Computed values

Co2CuAl3 (space group P4/mmm, No. 123), (101) surface, film thickness 8.1 Å by HSE => electron spin polarization in an energy window around EF 17.41 %, largest single-site spin moment (m_max) 1.694 Bohr magnetons
CoO2, Ru atom occupying a Co lattice site (Ru_Co) in a sheet, substituted fraction x = 1/12 by r²SCAN => electron spin polarization in an energy window around EF -88.14 %, total magnetization of the cell 13 Bohr magnetons
MgSc3S (space group Pm-3m, No. 221), Fe atom occupying a Mg lattice site (Fe_Mg), substituted fraction x = 1/8 by optB88-vdW => electron spin polarization in an energy window around EF -2.75 %, total magnetization of the cell 1.236 Bohr magnetons, largest single-site spin moment (m_max) 1.969 Bohr magnetons
La3Cu2BiO8 (space group P4mm, No. 99) by SCAN+rVV10 => electron spin polarization in an energy window around EF -1.10 %, largest single-site spin moment (m_max) 0.041 Bohr magnetons
CaCo2Si2N (space group I4/mmm, No. 139), (100) surface, film thickness 3.7 Å by HSE (remark: doubtful) => electron spin polarization in an energy window around EF 39.35 %
Zr2CrZn (space group P4/mmm, No. 123), (110) surface, film thickness 6.9 Å by r²SCAN => electron spin polarization in an energy window around EF -48.58 %, largest single-site spin moment (m_max) 3.489 Bohr magnetons
Cu6GaO8 (space group I4/mmm, No. 139), Co atom occupying a Cu lattice site (Co_Cu), substituted fraction x = 1/12 by r²SCAN (remark: doubtful: the run may have ended in a false, metastable or unconverged electronic or spin state) => electron spin polarization in an energy window around EF 19.86 %, total magnetization of the cell 2.37 Bohr magnetons
PtNi12Sb3 (space group P4/mmm, No. 123), Co atom occupying a Ni lattice site (Co_Ni) (site 5 of 5), dopant: Co, 4.17% by r²SCAN => electron spin polarization in an energy window around EF -30.28 %, total magnetization of the cell 5.521 Bohr magnetons, largest single-site spin moment (m_max) 1.349 Bohr magnetons
CoCu2 (space group P-6m2, No. 187), (11-20) surface, film thickness 3.7 Å by HSEsol (remark: doubtful) => electron spin polarization in an energy window around EF 3.25 %
LiSr4Fe3O12 (space group Im-3m, No. 229) by LDA (remark: doubtful) => electron spin polarization in an energy window around EF 16.72 %
Mg2Ru2Sn, thin (100)-oriented layer, film thickness ~10 Å, plane indexed on the ordered lattice, Zn replacing the outermost Mg atoms by HSE => electron spin polarization in an energy window around EF 5.31 %, largest single-site spin moment (m_max) 1.607 Bohr magnetons
Ta2Ni9Al (space group P4/mmm, No. 123), Mn atom occupying a Ta lattice site (Mn_Ta), substituted fraction x = 1/8 by GGA-PBEsol => electron spin polarization in an energy window around EF 2.27 %, total magnetization of the cell 5.051 Bohr magnetons, largest single-site spin moment (m_max) 3.655 Bohr magnetons
TiPt2, thin (010)-oriented layer, around 8 angstroms thick, outermost platinum swapped out for palladium by HSE => electron spin polarization in an energy window around EF 7.75 %, largest single-site spin moment (m_max) 0.808 Bohr magnetons
Mg7TiH16 (space group Fm-3m, No. 225), neutral missing Mg atom (v_Mg) (site 1 of 2), 24-atom supercell by rMS-RPBEl (remark: doubtful) => electron spin polarization in an energy window around EF 53.65 %
MgPrGa (space group P-62m, No. 189), (10-10) surface, film thickness 6.4 Å by GGA-PBEsol (remark: doubtful) => electron spin polarization in an energy window around EF 82.66 %
Y2FeGa6 (space group Fm-3m, No. 225), (111) surface, film thickness 4.9 Å by HSE (remark: doubtful) => electron spin polarization in an energy window around EF 45.13 %